Simulation summary

hexagonal Ge2Bi2Te5 by rev-vdW-DF2 => average volume per atom 31 Å³/atom
orthorhombic Ga4NP2As (Pmm2) by mBEEF => average volume per atom 18 Å³/atom